## GeSiN2O [P21], (001) surface, 14.4 Å film
PBEsol results
E_surf: 1.58 J/m²

## orthorhombic Ru4GeSi [No. 31]
MACE-MPA-0 (machine-learned potential) results
volume: 13.6 Å³ per atom

## hexagonal CuO [No. 186], Cl atom occupying an O lattice site, site fraction 1/18
LDA results
near-Fermi-level density of states (DOS, window half-width ≈ 0.4 eV): 1.004 states/eV per atom

## AgReO4 [I41/a], (001) surface, 11.6 Å film
PBE0@PBE results
calculated smallest valence-to-conduction band gap at the same k-point: 4.689 eV